rev-vdW-DF2//r2SCAN+rVV10 gives the reaction [C3H4F3S]* + Hf(NMe2)4 → NMe2* + [C3H4F3S]Hf(NMe2)3 (Hf(NMe2)4 = tetrakis(dimethylamido)hafnium) at a full inhibitor layer of CF3C2H4SH (bound by CF3C2H4SH + OH* → C3H4SF3* + H2O; 3.3 per nm²) on amorphous HfO$_2$ with 6.7 OH per 100 Å² of surface (in-plane cell area 1.19 nm²) (remark: not checked against measurements; from a constrained structure, not a true saddle; one patch of a glass that a learned potential made) an apparent barrier (transition state vs. separated reactants) of 1.07 eV and an activation energy from the adsorbed state of 1.76 eV.

transition-state theory on ωB97M-V//r2SCAN+rVV10 gives the reaction SiPh(OMe)3 → SiPh(OMe)2* + OMe* (with one of the surface's OH pulled off it and onto the Si, so that the unit has no bond to the surface; SiPh(OMe)3 = trimethoxy(phenyl)silane) on amorphous Al$_2$O$_3$ with 7.2 OH per 100 Å² of surface (supercell area 2.22 nm², p$_{gas}$ = 10 Pa) (remark: r2SCAN+rVV10 missed its lab check on sticking probabilities; a higher saddle may lie on the way; one patch of a glass that a learned potential made; the slab has a lower form; with estimated vibrations) a log10 of the first-order rate constant for reaction of the adsorbed species, in s⁻¹, at 250 °C of 1.2.

RPBE//r2SCAN+rVV10 predicts that the reaction Ru(tmm)(CO)3 → Ru(tmm)(CO)2* + CO* (Ru(tmm)(CO)3 = tricarbonyl(trimethylenemethane)ruthenium) on clean tungsten-terminated WC(0001) (in-plane cell area 0.88 nm²) (remark: not checked against measurements) has a reaction energy to the adsorbed products, relative to the separated reactants of -2.88 eV.

rev-vdW-DF2//r2SCAN+rVV10 predicts that a full inhibitor layer of (dimethylamino)trimethylsilane (bound by SiMe3(NMe2) + H* → SiC3H9* + C2H7N) on Si$_{0.5}$Ge$_{0.5}$(100):OH,H with OH on Si and H on Ge in each dimer, alternating sides along the row (1.22 nm² surface unit cell, packing density 3.3 molecules/nm²) (remark: r2SCAN+rVV10 missed its lab check on layers' densities and losses) has an average reaction energy per molecule of -0.90 eV.

transition-state theory on optB88-vdW//r2SCAN+rVV10 predicts that the reaction C9H13O3Si* + H2 → SiPh(OMe)3 + H* at a full inhibitor layer of trimethoxy(phenyl)silane (bound by SiPh(OMe)3 → SiC9H13O3* + ½ H2; 1.3 per nm²) on bare Mo(110) surface (supercell area 1.54 nm², p$_{gas}$ = 10 Pa) (remark: r2SCAN+rVV10 missed its lab check on layers' densities and losses; a barrierless path may exist) has an Arrhenius parameter E$_a$ for the rate constant from the adsorbed state at 250 °C of 0.31 eV, a log10 of the first-order rate constant for reaction of the adsorbed species, in s⁻¹, at 250 °C of 9.2, a log10(k$_{rev}$/s⁻¹) at 250 °C of 4.7 and a lg of the reactive collision probability at the surface at 250 °C of -21.0.

transition-state theory on r2SCAN+rVV10 predicts that the reaction O-H* + Al(iBu)3 → O-Al(iBu)2* + isobutane (Al(iBu)3 = triisobutylaluminium) at a full inhibitor layer of (dimethylamino)trimethylsilane (bound by SiMe3(NMe2) + H* → SiC3H9* + C2H7N; 2.8 per nm²), less one molecule per cell, on amorphous SiO$_2$ with 4.1 OH per 100 Å² of surface (supercell area 1.45 nm², p$_{gas}$ = 10 Pa) (remark: not checked against measurements; one patch of a glass that a learned potential made; the slab has a lower form; with estimated vibrations) has a log₁₀ of the net reaction rate per surface site (s⁻¹) at 150 °C, side reactions ignored of 0.9, a log₁₀ of the net reaction rate per surface site (s⁻¹) at 250 °C, side reactions ignored of 0.0 and a log₁₀ of the net reaction rate per surface site (s⁻¹) at 350 °C, side reactions ignored of -0.6.

transition-state theory on r2SCAN+rVV10 predicts that tricarbonyl(2,3-dimethylbutadiene)ruthenium adsorbed on hydrogen-terminated silicon (110) surface with one H atom on each topmost Si (supercell area 1.25 nm², p$_{gas}$ = 10 Pa) (remark: not checked against measurements) has a log10(θ) at adsorption-desorption equilibrium for the intact molecule, 250 °C, reactions ignored of -10.2.

transition-state theory on rev-vdW-DF2//r2SCAN+rVV10 gives bis(ethylcyclopentadienyl)ruthenium adsorbed on a full inhibitor layer of butylsilane (bound by SiH3(nBu) → SiC4H11* + ½ H2; 5.6 per nm²) on pristine (100) surface of TiN (supercell area 1.78 nm², p$_{gas}$ = 10 Pa) (remark: not checked against measurements; with estimated vibrations) a log10(θ) at adsorption-desorption equilibrium for the intact molecule, 250 °C, reactions ignored of -11.1.

transition-state theory on r2SCAN+rVV10 predicts that the reaction [C4H10O3Si]H* + HfCp(NMe2)3 → [C4H10O3Si]Hf(C5H5)(NMe2)2* + HNMe2 (HfCp(NMe2)3 = (cyclopentadienyl)tris(dimethylamido)hafnium) at a full inhibitor layer of butyltrihydroxysilane (bound by Si(nBu)(OH)3 → SiC4H11O3* + ½ H2; 5.1 per nm²), less one molecule per cell, on bare Ru(0001) surface (supercell area 1.57 nm², p$_{gas}$ = 10 Pa) (remark: not checked against measurements; a product has no bond to the surface, and might desorb; an unconfirmed saddle; the reference layer relaxed to a lower form; with estimated vibrations) has a log10(k$_{rev}$/s⁻¹) at 250 °C of 6.7.

HSE06-D3(BJ)//r2SCAN+rVV10 predicts that H2 adsorbed on Cu2O(100) with 5.6 bridging OH per nm² (a model of copper's native oxide), carrying the product of Ru(chd)(CO)3 → Ru(chd)(CO)2* + CO (in-plane cell area 1.43 nm²) (remark: not checked against measurements) has a non-dissociative adsorption energy (negative if bound) of -0.12 eV.

rev-vdW-DF2//r2SCAN+rVV10 gives the reaction Ru(PhEt)(Et-chd) → Ru(PhEt)* + Et-chd (Ru(PhEt)(Et-chd) = (1-ethyl-1,4-cyclohexadiene)(ethylbenzene)ruthenium) on amorphous InGaZnO$_4$ with 6.9 OH per 100 Å² of surface (in-plane cell area 1.16 nm²) (remark: r2SCAN+rVV10 missed its lab check on barriers; a lower path may exist; one patch of a glass that a learned potential made; the saddle may be that of another motion; the slab has a lower form) an apparent barrier (transition state vs. separated reactants) of 0.54 eV.

optB88-vdW//r2SCAN+rVV10 predicts that the reaction Ru(tmm)(CO)3 → C7H5O3Ru* + H* (by C-H scission; Ru(tmm)(CO)3 = tricarbonyl(trimethylenemethane)ruthenium) at a full inhibitor layer of butylphosphonic acid (bound by BuPO3H2 → PC4H10O3* + ½ H2; 5.4 per nm²) on bare Co(0001) surface (in-plane cell area 1.47 nm²) (remark: not checked against measurements; from a constrained structure, not a true saddle; the inhibitors move aside, over an unknown barrier) has an apparent barrier (transition state vs. separated reactants) of 7.72 eV, an activation energy from the adsorbed state of 8.18 eV and a change in transition-state energy due to the inhibitor (inhibited − uninhibited, most favorable site on each) of 9.69 eV.

r2SCAN+rVV10 gives the reaction O-H* + MoCp2H2 → O-MoH2(C5H5)* + CpH (MoCp2H2 = bis(cyclopentadienyl)dihydridomolybdenum) on amorphous Ta$_2$O$_5$ with 4.7 OH per 100 Å² of surface (in-plane cell area 1.27 nm²) (remark: this method missed its lab check on barriers; one patch of a glass that a learned potential made; the slab has a lower form) an activation energy from the adsorbed state of 2.14 eV and an apparent barrier (transition state vs. separated reactants) of 0.80 eV.

transition-state theory on r2SCAN+rVV10 gives the reaction C6H9* + H2O → hexyne + OH* at a full inhibitor layer of 3-hexyne (bound by hexyne → C6H9* + ½ H2; 3.0 per nm²) on bare Pt(111) surface (supercell area 1.67 nm², p$_{gas}$ = 10 Pa) (remark: this method missed its lab check on layers' densities and losses) an Arrhenius parameter E$_a$ for the rate constant from the adsorbed state at 250 °C of 1.59 eV, a log10(ν / s⁻¹) of the reaction out of the adsorbed state at 250 °C of 10.1, a log10 of the first-order rate constant for reaction of the adsorbed species, in s⁻¹, at 250 °C of -5.2, a log10(k$_{rev}$/s⁻¹) at 250 °C of 3.9, a −k$_B$ d ln k$_{des}$/d(1/T) of the gaseous product at 250 °C of 2.08 eV and a lg(A/s⁻¹), desorption of the gaseous product, T = 250 °C of 20.8.

transition-state theory on optB88-vdW//r2SCAN+rVV10 predicts that RuO4 adsorbed on bare Cu(110) surface (in-plane cell area 1.08 nm²) (remark: not checked against measurements) has an Arrhenius activation energy for molecular desorption (250 °C) of 3.45 eV, a log10 of the first-order rate constant for molecular desorption in s⁻¹ at 150 °C of -23.8, a log10 of the first-order rate constant for molecular desorption in s⁻¹ at 250 °C of -15.9, a log10 of the first-order rate constant for molecular desorption in s⁻¹ at 350 °C of -10.6 and a log10 of the first-order rate constant for molecular desorption in s⁻¹ at 450 °C of -6.8.

optB88-vdW//r2SCAN+rVV10 predicts that the reaction Hf(NMe2)4 → Hf(NMe2)3* + NMe2* (Hf(NMe2)4 = tetrakis(dimethylamido)hafnium) at a full inhibitor layer of butyltrihydroxysilane (bound by Si(nBu)(OH)3 → SiC4H11O3* + ½ H2; 5.4 per nm²) on bare W(110) surface (in-plane cell area 1.48 nm²) (remark: not checked against measurements; a surface atom is drawn up, over an unknown barrier; from a constrained structure, not a true saddle; its electronic state is in doubt) has an apparent barrier (transition state vs. separated reactants) of 12.07 eV, an activation energy from the adsorbed state of 12.85 eV and a change in transition-state energy due to the inhibitor (inhibited − uninhibited, most favorable site on each) of 15.03 eV.

optB88-vdW//r2SCAN+rVV10 predicts that the reaction SiMe3(NMe2) → SiMe3* + NMe2* (SiMe3(NMe2) = (dimethylamino)trimethylsilane) on distorted bare cubic TaN(100) surface (in-plane cell area 1.54 nm²) (remark: not checked against measurements; a structure isn't fully relaxed; its electronic state is in doubt; the ideal slab's distortion is peculiar to this cell) has a reaction energy to the adsorbed products, relative to the separated reactants of -1.33 eV.

transition-state theory on rev-vdW-DF2//r2SCAN+rVV10 gives the reaction Ru(C5H5)(CO)2* + H2 → RuH(C5H5)(CO)2* + H* (with that H on an atom that held the fragment) on amorphous TiO$_2$ (4.1 OH nm⁻²) after the ligand exchange O-H* + RuCpEt(CO)2 → O-Ru(C$_5$H$_5$)(CO)$_2$* + C$_2$H$_6$ (supercell area 1.46 nm², p$_{gas}$ = 10 Pa) (remark: not checked against measurements; one patch of a glass that a learned potential made) an Arrhenius parameter E$_a$ for the rate constant from the adsorbed state at 250 °C of 1.28 eV, a log10 of the first-order rate constant for reaction of the adsorbed species, in s⁻¹, at 250 °C of -0.6 and a log10 of the site-normalized forward reaction rate in s⁻¹ at 250 °C, treating the reaction as irreversible of -8.7.

transition-state theory on optB88-vdW//r2SCAN+rVV10 predicts that the reaction O-H* + RuCp2 → O-Ru(C5H5)* + CpH (RuCp2 = bis(cyclopentadienyl)ruthenium) on hydroxylated rutile SnO2(110), with 4.7 terminal OH and 4.7 bridging OH per nm² (1.29 nm² cell, gas at 10 Pa) (remark: r2SCAN+rVV10 missed its lab check on sticking probabilities; an electron probably moves on adsorption; other bonds change too; sensitive to the slab's thickness) has an Arrhenius parameter E$_a$ for the rate constant from the adsorbed state at 250 °C of 1.62 eV and a log10 of the first-order rate constant for reaction of the adsorbed species, in s⁻¹, at 250 °C of -3.1.

transition-state theory on rev-vdW-DF2//r2SCAN+rVV10 gives the reaction Ru(acac)(CO)2* + H2 → RuH(CO)2* + Hacac on amorphous WO3 with 4.1 OH per nm² (a model of tungsten's native oxide), carrying the product of O-H* + Ru(acac)2(CO)2 → O-Ru(acac)(CO)2* + Hacac (1.46 nm² cell, gas at 10 Pa) (remark: not checked against measurements; a lower path may exist; one patch of a glass that a learned potential made; the precursor's own reaction is doubtful) a log₁₀ of the net reaction rate per surface site (s⁻¹) at 150 °C, side reactions ignored of -15.0, a log₁₀ of the net reaction rate per surface site (s⁻¹) at 250 °C, side reactions ignored of -11.7, a log₁₀ of the net reaction rate per surface site (s⁻¹) at 350 °C, side reactions ignored of -9.5 and a log₁₀ of the net reaction rate per surface site (s⁻¹) at 450 °C, side reactions ignored of -7.9.

rev-vdW-DF2//r2SCAN+rVV10 gives the reaction O-H* + Ru(dmbd)(CO)3 → O-Ru(CO)3(dmbd·H)* (Ru(dmbd)(CO)3 = tricarbonyl(2,3-dimethylbutadiene)ruthenium) on 4H-SiC(0001), with one OH on each top Si atom (0.98 nm² cell) (remark: r2SCAN+rVV10 missed its lab check on barriers; on the hexagonally stacked one of this polytype's two terraces) an activation energy from the adsorbed state of 2.13 eV and an apparent barrier (transition state vs. separated reactants) of 1.63 eV.